| crystal | space group | theory | remark | energy of mixing from HfSnO4 and HfZrO4 in the Pmmm structure [meV/atom] |
|---|---|---|---|---|
| orthorhombic Hf2ZrSnO8 (hafnium zirconium tin oxide) | Pmmm, no. 47 | LDA | doubtful: it includes the strain energy of another functional's geometry | 2.660 |